Task: estimate the HSE06 result for AlGa2As3 (space group I-4m2, no. 119).
Answer: calculated VBM–CBM gap 1.75 eV